Crystal & Space group & Case & experiment & Theory & Remark & Effective mass of electrons [m₀] \\
\hline
Rb3SiH7 & P4/mbm & - & - & GGA-PBEsol & - & 0.67 \\
CsScS2 & P63/mmc, no. 194 & - & - & HSE & - & 0.52 \\
GeClBr & C2/m & at 6 GPa & - & rev-vdW-DF2 & - & 0.39 \\
C6H4ClNO2 & P-1, no. 2 & at a pressure of 3 GPa & - & HSE06+D3 & - & 1.13 \\
yttrium orthotantalate & Cmc21, no. 36 & fixed BiTaO4 cell & - & GGA-PBEsol & doubtful & 1.66 \\
PbSrSTe & R3m, no. 160 & - & - & GGA-PBEsol & - & 0.20 \\
zinc-blende cadmium monosulfide & F-43m, no. 216 & +3% uniaxial deformation along [110], cell otherwise fixed & unstrained CdS (P63mc): electron mass 0.2 m_e (at Γ) & mTASK & - & 0.22 \\
bismuth selenide iodide & P21/m, no. 11 & -0.5% (100) biaxial strain & - & mBEEF & - & 0.28 \\
C24H16S2 & P21/c, no. 14 & at a pressure of 1 GPa & - & HSE06+D3 & - & 1.93 \\
Cu2NbVO6 & R3, no. 146 & uniaxial strain ε = -1.5% along [0001] & - & rev-vdW-DF2 & doubtful & 2.08 \\
CH3N3O2S & P-1 & +3% uniaxial strain along [001], other dimensions held & - & rVV10 & doubtful & 4.56 \\
Cd2STe & I-42d & - & - & r²SCAN & - & 0.11 \\
HfWO5 & Pm & - & - & r²SCAN & doubtful & 1.13 \\
SrCaP4O8 & Cm, no. 8 & - & - & r2SCAN+D3(BJ) & - & 0.90 \\
Cs2SiAsP & Ima2, no. 46 & - & - & AM05 & - & 0.54 \\
Al5PSb4 & R3m, no. 160 & +1.5% biaxial (0001) strain at constant perpendicular cell length & - & LDA & doubtful: the gap is so narrow that the bands may be inverted & 0.11 \\
Co4P4Se3S & R3, no. 146 & - & - & SCAN & - & 2.91 \\
Ba2Ca2Sb2Se & I4/mmm, no. 139 & - & - & GGA-PBEsol & - & 0.19 \\
C3H5N9 & P-1, no. 2 & -2% (001) biaxial strain & - & r²SCAN & - & 2.32 \\
In3Ga4AlN8 & Pm, no. 6 & - & - & r²SCAN & - & 0.14 \\
Sc2Si4O11 & P-1, no. 2 & uniaxial strain ε = +0.8% along [100] & - & LDA & - & 1.94 \\
Cs2InCrCl6 & Fm-3m, no. 225 & - & - & HSE & not the ground state & 0.49 \\
MgPbP2 & I-42d & +2.4% uniaxial strain along [001], other dimensions held & - & r²SCAN & - & 0.09 \\
C3H6O & P21/c, no. 14 & at a pressure of 1.5 GPa & - & HSE06+D3(BJ) & - & 2.73 \\
Al5PAs2Sb2 & I-4m2, no. 119 & - & - & HSEsol & - & 0.22 \\
NaFeAlH6 & P312, no. 149 & +0.75% (0001) biaxial strain & - & GLLB-SC & - & 1.18 \\
ScPb2NbO6 & P4/mmm, no. 123 & - & - & r²SCAN & doubtful & 0.47 \\
Sc5GaN6 & C2/m & +3% biaxial strain in the (001) plane, other dimensions held & - & r²SCAN & doubtful & 0.35 \\
Pb3MgS4 & P4/mmm & +3% biaxial strain in the (001) plane & - & HLE16 & - & 0.28 \\
LaFBr2 & R3m, no. 160 & - & - & rev-vdW-DF2 & - & 1.32 \\
Zn4As3P5 & P1, no. 1 & - & - & r²SCAN & - & 0.51 \\
C12H14Cl2P2O8 & P-1, no. 2 & - & - & mBJ & doubtful & 2.96 \\